DFT results

We ran DFT-LDA on antipolar orthorhombic (Pbca) Hf0.5Zr0.5O2 with Ti on 12.5% of the cation sites (clamped to the polar phase's (111) plane at 0% biaxial strain, in its own lowest orientation, one quasi-random Hf14Zr14Ti4O64 cell) (remark: not checked against measurements) and found that its pseudocubic short-axis length is 4.932 angstrom, its length of the middle pseudocubic axis is 4.983 angstrom and its largest pseudocubic lattice parameter is 5.166 angstrom.

When La-doped polar orthorhombic HfO2 (Pca2₁) with La on 12.5% of cation sites and charge-compensating vacancies on 3.12% of O sites (clamped to the polar phase's (111) plane at 0% biaxial strain, in its own lowest orientation, one quasi-random Hf28La4O62 cell) is calculated with DFT (PBEsol) (remark: not checked against measurements), the pseudocubic short-axis length is 5.101 angstrom, the length of the middle pseudocubic axis is 5.142 angstrom and the largest pseudocubic lattice parameter is 5.250 angstrom.

We ran r2SCAN meta-GGA on Y/Mo co-substituted HfO2 (monoclinic, P21/c) with cation fractions of 12.5% and 6.25%, respectively (stress-free, one quasi-random Hf26Y4Mo2O64 cell) (remark: not checked against measurements) and found that its pseudocubic short-axis length is 5.145 angstrom, its length of the middle pseudocubic axis is 5.206 angstrom and its largest pseudocubic lattice parameter is 5.321 angstrom.

We ran r2SCAN meta-GGA on yttrium-doped HfO2, antipolar orthorhombic phase (Pbca), 6.25% of cation sites doped, 1.56% of oxygen sites vacant as compensation (clamped to the polar phase's (111) plane at -3% biaxial strain, in its own lowest orientation, one quasi-random Hf30Y2O63 cell) (remark: not checked against measurements) and found that its pseudocubic short-axis length is 4.990 angstrom, its length of the middle pseudocubic axis is 5.036 angstrom and its largest pseudocubic lattice parameter is 5.177 angstrom.

When monoclinic (P21/c) Hf0.25Zr0.75O2 with La on 6.25% of the cation sites and compensating vacancies on 1.56% of the O sites (stress-free, one quasi-random Zr23Hf7La2O63 cell) is calculated with r2SCAN+rVV10 (remark: not checked against measurements), the pseudocubic short-axis length is 5.137 angstrom, the length of the middle pseudocubic axis is 5.261 angstrom and the largest pseudocubic lattice parameter is 5.287 angstrom.

We ran DFT-LDA on P42/nmc-phase ZrO2 with 3.12% Y and 3.12% Gd cation substitution, compensated by vacancies on 1.56% of the O sites (stress-free, one quasi-random Zr30YGdO63 cell) (remark: not checked against measurements) and found that its pseudocubic short-axis length is 5.048 angstrom, its length of the middle pseudocubic axis is 5.057 angstrom and its largest pseudocubic lattice parameter is 5.098 angstrom.

We ran DFT (PBEsol) on tetragonal (P42/nmc) HfO2 with Sc on 12.5% of the cation sites and compensating vacancies on 3.12% of the O sites (clamped to the polar phase's (001) plane at 0% biaxial strain, in its own lowest orientation, one quasi-random Hf28Sc4O62 cell) (remark: not checked against measurements; the tetragonal cell is distorted, and is tetragonal only on average) and found that its pseudocubic short-axis length is 5.027 angstrom, its length of the middle pseudocubic axis is 5.057 angstrom and its largest pseudocubic lattice parameter is 5.202 angstrom.

We ran DFT (PBEsol) on Ge,Ti co-doped antipolar orthorhombic Pbca Hf0.5Zr0.5O2 with 3.12% Ge and 3.12% Ti on the cation sites (stress-free, one quasi-random Hf15Zr15GeTiO64 cell) (remark: not checked against measurements) and found that its pseudocubic short-axis length is 4.993 angstrom, its length of the middle pseudocubic axis is 5.045 angstrom and its largest pseudocubic lattice parameter is 5.210 angstrom.

When Ti-doped orthorhombic Pbcn HfO2 with 6.25% of cation sites doped (clamped to the polar phase's (001) plane at +1% biaxial strain, in its own lowest orientation, one quasi-random Hf30Ti2O64 cell) is calculated with r2SCAN+rVV10 (remark: not checked against measurements), the pseudocubic short-axis length is 5.048 angstrom, the length of the middle pseudocubic axis is 5.274 angstrom and the largest pseudocubic lattice parameter is 5.549 angstrom.

When Li-doped tetragonal (P42/nmc) Hf0.5Zr0.5O2 with Li on 6.25% of cation sites and compensating vacancies on 4.69% of O sites (stress-free, one quasi-random Hf15Zr15Li2O61 cell) is calculated with r2SCAN+rVV10 (remark: not checked against measurements; the tetragonal cell is distorted, and is tetragonal only on average; nearer to cubic than to tetragonal), the pseudocubic short-axis length is 5.090 angstrom, the length of the middle pseudocubic axis is 5.098 angstrom and the largest pseudocubic lattice parameter is 5.122 angstrom.

When Sc,V co-doped antipolar orthorhombic Pbca ZrO2 with 3.12% Sc and 3.12% V on the cation sites (stress-free, one quasi-random Zr30ScVO64 cell) is calculated with DFT (PBEsol) (remark: not checked against measurements), the pseudocubic short-axis length is 5.009 angstrom, the length of the middle pseudocubic axis is 5.063 angstrom and the largest pseudocubic lattice parameter is 5.236 angstrom.

When Er-doped polar orthorhombic Hf0.5Zr0.5O2 (Pca2₁) with Er on 6.25% of cation sites and charge-compensating vacancies on 1.56% of O sites (clamped to the polar phase's (111) plane at -2% biaxial strain, in its own lowest orientation, one quasi-random Hf15Zr15Er2O63 cell) is calculated with r2SCAN+rVV10 (remark: not checked against measurements), the pseudocubic short-axis length is 5.032 angstrom, the length of the middle pseudocubic axis is 5.060 angstrom and the largest pseudocubic lattice parameter is 5.210 angstrom.

We ran r2SCAN meta-GGA on tetragonal HfO2 in P42/nmc with non-compensating O vacancies at 3.12% of the O sites (clamped to the polar phase's (111) plane at 0% biaxial strain, in its own lowest orientation, Hf32O62 cell) (remark: not checked against measurements; the tetragonal cell has distorted in this method) and found that its pseudocubic short-axis length is 5.076 angstrom.

When calcium-doped ZrO2, antipolar orthorhombic phase (Pbca), 6.25% of cation sites doped, 3.12% of oxygen sites vacant as compensation (clamped to the polar phase's (111) plane at -2% biaxial strain, in its own lowest orientation, one quasi-random Zr30Ca2O62 cell) is calculated with r2SCAN+rVV10 (remark: not checked against measurements), the pseudocubic short-axis length is 5.027 angstrom, the length of the middle pseudocubic axis is 5.106 angstrom and the largest pseudocubic lattice parameter is 5.223 angstrom.

When antipolar orthorhombic (Pbca) Hf0.5Zr0.5O2 with Zn on 3.12% of the cation sites and compensating vacancies on 1.56% of the O sites (clamped to the polar phase's (001) plane at +2% biaxial strain, in its own lowest orientation, one quasi-random Zr16Hf15ZnO63 cell) is calculated with r2SCAN+rVV10 (remark: not checked against measurements), the pseudocubic short-axis length is 4.937 angstrom, the length of the middle pseudocubic axis is 5.139 angstrom and the largest pseudocubic lattice parameter is 5.348 angstrom.

When Sn-substituted Pbca ZrO2 (antipolar orthorhombic), Sn/(all cations) = 6.25% (clamped to the polar phase's (001) plane at +2% biaxial strain, in its own lowest orientation, one quasi-random Zr30Sn2O64 cell) is calculated with r2SCAN meta-GGA (remark: not checked against measurements), the pseudocubic short-axis length is 4.957 angstrom, the length of the middle pseudocubic axis is 5.169 angstrom and the largest pseudocubic lattice parameter is 5.403 angstrom.